Computed values

Compound, System, Functional, Result
gas-phase ligand exchange MoCp2Cl2 + AlH3 → MoHCpCl2 + AlH2Cp, -, ωB97X-D3(BJ), "singlet TS entropy with respect to the isolated reactants (step 1 of 2, 298 K, 1 bar) -165.2 J/(mol K); ZPE(TS) − ΣZPE(separated reactants) for step 1 of 2 on the singlet path 5.2 kJ mol⁻¹"
gas-phase addition pathway from CrO₂Cl₂ + BCl₃ to CrO(BCl₂O)Cl₃, -, ωB97X-D3(BJ), "singlet TS entropy with respect to the isolated reactants (step 2 of 2, 298 K, 1 bar) -172.1 J/(mol K); ZPE(TS) − ΣZPE(separated reactants) for step 2 of 2 on the singlet path 2.4 kJ mol⁻¹"
the gas-phase abstraction NiCl2 + GeH3 → NiCl + GeH3Cl, -, ωB97X-D3(BJ), "transition-state entropy at 298 K and 1 bar (relative to the separated reactants, doublet path, step 1 of 2) -146.5 J/(mol K); zero-point contribution to the transition-state enthalpy (relative to the separated reactants, doublet path, step 1 of 2) 9.6 kJ/mol"
gas-phase ligand exchange Rh(acac)(cod) + SiCl₄ → Rh(cod)Cl + SiCl₃OC(CH₃)(CHC(CH₃)(O)), "acac: acetylacetonate, cod: 1,5-cyclooctadiene", ωB97X-D3(BJ), "singlet TS entropy with respect to the isolated reactants (step 1 of 2, 298 K, 1 bar) -183.5 J/(mol K); ZPE(TS) − ΣZPE(separated reactants) for step 1 of 2 on the singlet path 1.4 kJ mol⁻¹"
gas-phase ligand exchange between Pt(CH₂CHCH₂)₂ and SiH₃N(CH₃)₂ to give Pt(CH₂CHCH₂)(N(CH₃)₂) and SiH₃CH₂CHCH₂, -, ωB97X-D3(BJ), "singlet TS entropy with respect to the isolated reactants (step 1 of 2, 298 K, 1 bar) -208.5 J/(mol K); ZPE(TS) − ΣZPE(separated reactants) for step 1 of 2 on the singlet path 8.6 kJ mol⁻¹"
"ligand swap between CpMo(CO)2(C3H5) and TiCl₄ in the gas phase, forming CpMo(CO)2Cl + Ti(CH₂CHCH₂)Cl₃", -, ωB97X-D3(BJ), "singlet TS entropy with respect to the isolated reactants (step 2 of 2, 298 K, 1 bar) -165.5 J/(mol K); ZPE(TS) − ΣZPE(separated reactants) for step 2 of 2 on the singlet path -3.2 kJ mol⁻¹"
gas-phase oxidative addition Ru(Me-amd)2(CO) + CH4 → RuH(Me-amd)2(CH3)(CO), "Me-amd: N,N'-dimethylacetamidinate", ωB97X-D3(BJ), "singlet TS entropy with respect to the isolated reactants (step 2 of 2, 298 K, 1 bar) -160.5 J/(mol K); ZPE(TS) − ΣZPE(separated reactants) for step 2 of 2 on the singlet path 2.9 kJ mol⁻¹"
"Mo(CH₂CHCHCH₂)₂ + H₂ → MoH₂(CH₂CHCHCH₂)₂ (gas phase, oxidative addition)", -, ωB97X-D3(BJ), "entropy of the transition state of step 1 in the 2-step triplet path relative to the isolated reactants at 298 K and 1 bar -80.3 J/(mol K); zero-point contribution to the transition-state enthalpy relative to the separated reactants, triplet path, step 1 of 2 2.7 kJ mol⁻¹"